Simulation summary

SrCu2SiS3Se (P1) | DFT (LDA) | hole mass (harmonic mean over directions): 1.205 m_e
As3P (P-1, #2) | PET-OMAD-S+D3(BJ) (machine-learned potential) (remark: without LO-TO splitting) | highest zone-center phonon frequency: 320 cm⁻¹
wurtzite cadmium(II) selenide (P6_3mc, #186), -1% (10-10) biaxial strain | DFT-PBEsol | energy relative to the unstrained cell: 1.211 meV/atom | mean in-plane stress, positive in tension: -0.687 GPa
PdAuAgIn (Pmmm, #47) | DFT-PBEsol (remark: without LO-TO splitting) | highest zone-center phonon frequency: 171 cm⁻¹
LuScAu2O6 (P2/m, #10), (100) plane strained biaxially by +4.5%, remaining dimensions unchanged | r2SCAN+SOC | calculated band gap: 0.27 eV
PbGeO4 (I4_1md, #109) | DFT-PBEsol | formation energy: -1.22 eV per atom
AlInO3 (P6_3/mmc, #194) | DFT-PBEsol (remark: without LO-TO splitting) | highest zone-center phonon frequency: 757 cm⁻¹
barium fluorotitanate (R-3m, #166) | DFT (r2SCAN) | formation energy: -3.98 eV per atom
BiSbS2F2 (Pmn21) | r2SCAN+D3(BJ) | hole mass (harmonic mean over directions): 0.734 m_e | highest zone-centre vibration of the computed cell: 351.4 cm⁻¹
CaMgSe2 (R-3m, #166) | PBE0 | calculated band gap: 4.04 eV
AlB2N2P (I-4m2, #119), at a pressure of 20 GPa | DFT-PBEsol | lowest optical phonon at the zone centre (negative if imaginary): 266.9 cm⁻¹ | mean lattice thermal conductivity at 300 K: 177.7 W/(m K) | lattice thermal conductivity across the c axis at 300 K: 196.4 W/(m K) | mean lattice thermal conductivity at 300 K with a single isotope of each element: 184.9 W/(m K)
Cd3ZnS4 (P-43m, #215) | DFT (r2SCAN) | volume: 23.8 Å³ per atom
XA-type Fe2CoSi, +0.75% (001) biaxial strain | DFT-PBEsol (remark: without LO-TO splitting) | highest zone-center phonon frequency: 339 cm⁻¹
Ta2V4CN2 (C2, #5) | BEEF-vdW (remark: doubtful: it includes the strain energy of another functional's geometry) | formation energy: -0.74 eV per atom
Ba2AlGa3O8 (P1, #1) | DFT (r2SCAN) | volume: 15.5 Å³ per atom
Rb2CdO2 (Ibam, #72) | DFT-PBEsol | lowest optical phonon at the zone centre (negative if imaginary): -27.07 cm⁻¹ | mean electronic relative permittivity: 3.790 | long-wavelength refractive index (mean over directions): 1.947
GaAl3P3Sb (Cm, #8), uniaxial [010] strain of -1% | PET-OMat-S (machine-learned potential) | volume: 22.9 Å³ per atom
In2SSe2 (C2/m) | DFT (LDA) | volume: 24.4 Å³ per atom
TaZr2Mo5 (I4/mmm, #139) | DFT-PBEsol | elastic constant C33: 296.0 GPa | elastic constant C44: 57.41 GPa | Poisson's ratio (Hill average): 0.342 | longitudinal speed of sound in a polycrystal: 5.336 km/s | transverse speed of sound in a polycrystal: 2.614 km/s | elastic Debye temperature: 341.1 K
Ti8Mo2NiPt (I4/mmm, #139) | BEEF-vdW | density of states within about 0.4 eV of the Fermi level: 1.352 states/eV per atom
Mg3GeSe4 (I-42m, #121) | DD-r2SCANH | calculated smallest direct gap: 3.030 eV
Ag4TeS7 (P1, #1), (001) plane strained biaxially by +3.6%, remaining dimensions unchanged | DFT (LDA) | calculated smallest direct gap: 1.235 eV
CoTe5 (P2/m, #10), at a pressure of 1 GPa | PBEsol+SOC | density of states within about 0.2 eV of the Fermi level: 0.583 states/eV per atom
Mg2Zr2Hg (I4/mmm, #139) | rev-vdW-DF2 | density of states within about 0.2 eV of the Fermi level: 0.919 states/eV per atom